DFT results

At the HISS level, P incorporated on the O sublattice in c-In2O3 (net spin 1 μB at charge +4 and 0 μB at charge +3) (remark: it has rearranged away from the named sites; one charge is never the lowest (negative U)) shows a mass-weighted displacement ΔQ between the charge states (+4/+3) of 8.97 amu^½ Å and a largest displacement of an atom between the charge states (+4/+3) of 0.74 Å. According to vdW-DF2, monomeric trimethylaluminum on bare IrO2(110) (coverage 0.83 per nm², intact) (remark: the same calculation in r2SCAN+rVV10 missed its lab check; the thin slab distorts; counts from the monomer, though the vapour can be largely dimers; at best metastable, as a reacted form is lower in r2SCAN+rVV10) has an adsorption energy (negative if bound) of -1.34 eV. At the DFT-PBEsol level, polar orthorhombic (Pca21) HfO2 with N on 3.12% of the anion sites and compensating vacancies on 1.56% of the O sites (stress-free, Hf32O61N2 cell) (remark: not checked against measurements) shows a Hill bulk modulus of 223 GPa and a Hill shear modulus of 109 GPa. According to rev-vdW-DF2, one Mg atom on substrate-free monolayer 1H-TaS2 with an isolated O_S point defect in the top S sublayer (where it lands from above) has a Bader charge of Mg of 1.64 e, a Hirshfeld moment of Mg of 0.00 μB, a net spin moment of 0 μB, a shortest Mg-O distance of 1.93 Å, a shortest Mg-S distance of 2.40 Å and a shortest Mg-Ta distance of 3.12 Å. At the HSE06 (relaxed in HSE06) level, interstitial oxygen in amorphous indium gallium zinc oxide (In:Ga:Zn = 3:1:1) (at a site where it rests at charge 0 as a peroxide ion, with O bonded to In at 2.26 Å, In at 2.29 Å, In at 2.31 Å, and O bonded to In at 2.27 Å, In at 2.28 Å) (remark: a learned potential made the glass; not checked against measurements, and a related check on crystals missed; one site in one model) shows a transition level below conduction band (0/-1) of 0.02 eV, a transition level below conduction band (-1/-2) of 0.38 eV, a transition level above valence band (0/-2) of 1.86 eV, a transition level above valence band (0/-1) of 2.05 eV and a transition level above valence band (-1/-2) of 1.68 eV. At the binary-encounter-Bethe (BEB) theory on Hartree-Fock orbitals with an ωB97M-V threshold level, gaseous SnMe3(NMe2) (name: (dimethylamido)trimethyltin) (remark: not checked against measurements) shows a total electron-impact ionization cross section at 8 eV of 0.0805 Å², a total electron-impact ionization cross section at 10 eV of 0.525 Å², a total electron-impact ionization cross section at 12 eV of 1.25 Å², a total electron-impact ionization cross section at 15 eV of 2.91 Å², a total electron-impact ionization cross section at 20 eV of 7.67 Å² and a total electron-impact ionization cross section at 30 eV of 14.4 Å². According to rev-vdW-DF2, the surface reaction cyclo[C(CH3)(SiI2)CHCHCHCH](ads) → MeCp(ads) + SiI2(ads) on PtSi(011) with Si termination (b < a < c setting) has a C-Si distance in the transition state (breaking bond) of 2.94 Å, a magnitude of the transition state's imaginary frequency (rigid slab) of 140 cm-1, a net Bader charge on the adsorbate in the transition state of -0.52 e and a zero-point correction to the forward barrier of -0.06 eV. At the r²SCAN ΔSCF level, an O atom (neighbours Ga at 1.83 Å (which has 4 O), Zn at 1.92 Å (4 O), In at 2.17 Å (5 O), In at 2.63 Å (6 O); 2.9 Å from the defect) at an O vacancy (charge +2; the missing O was bonded to 2 In and 1 Ga; nearest metals In at 2.3 Å, Ga at 2.4 Å, In at 2.4 Å, In at 2.7 Å and Ga at 3.5 Å) in In-Ga-Zn oxide (amorphous, 2:1:1 metal atomic ratio) (remark: not checked against measurements; a learned potential made the glass; includes a lasting rearrangement of the glass; without the cell's charged background, about 0.2 eV higher per unit of positive charge) shows a core-level O 1s binding-energy shift (relative to its element's mean in the defect-free film) of 0.54 eV.